{"compound": "V", "space_group": "Im-3m", "system": "(311) surface, 5.9 Å film", "method": "GGA-PBE", "density of states within about 0.2 eV of the Fermi level [states/eV per atom]": 1.677}
{"compound": "hafnium germanate", "space_group": "I41/a", "system": "(001) surface, 5.3 Å film", "method": "MACE-MPA-0 (machine-learned potential)", "surface energy [J/m²]": 0.86}
{"compound": "germanium monoselenide", "system": "2D form", "method": "HSE06", "ionization potential [eV]": 4.41}
{"compound": "intermetallic NiPt", "system": "(110)-oriented film, about 8 Å thick ({100} on the underlying cubic axes)", "method": "GGA-PBEsol", "lattice constant a [Å]": 3.575, "lattice constant b [Å]": 3.788, "mean distance to the nearest neighbour [Å]": 2.556, "height between the outermost atoms [Å]": 5.622}
{"compound": "hafnium tin sulfide (Hf2SnS6)", "space_group": "C2/m", "system": "2D form, 2 layers", "method": "rev-vdW-DF2", "calculated band gap [eV]": 0.92}
{"compound": "cuprous sulfide", "space_group": "I41/amd", "system": "Cl at the S position, 1 in 8", "method": "GGA-PBEsol", "density of states within about 0.4 eV of the Fermi level [states/eV per atom]": 0.136}
{"compound": "FeAl", "space_group": "Pm-3m", "method": "GGA-PBE", "net moment [μB per atom]": 0.35}
{"compound": "KNa2BN2", "space_group": "I4/mmm", "system": "Cu at the Na position, 1 in 10", "method": "GGA-PBEsol", "substitution energy [eV]": 1.16}
{"compound": "Si2CGe", "space_group": "P63mc", "system": "neutral Ge-on-Si antisite (4-fold site), 32-atom cell", "method": "r²SCAN", "density of states within about 0.4 eV of the Fermi level [states/eV per atom]": 0.171}
{"compound": "In3Ga3Al2N8", "space_group": "Cm", "system": "neutral Ga vacancy (site 2 of 3), 32-atom cell", "method": "HSE06", "calculated gap between filled and empty levels [eV]": 1.044, "net spin moment of the cell [μB]": 3, "largest spin moment on one atom [μB]": 0.589}
{"compound": "Cd2SSe", "space_group": "P4/mmm", "method": "MS2", "remark": "doubtful", "density of states within about 0.4 eV of the Fermi level [states/eV per atom]": 0.064}
{"compound": "CuAuSn", "space_group": "I4/mmm", "method": "GGA-PBEsol", "density of states within about 0.2 eV of the Fermi level [states/eV per atom]": 0.297}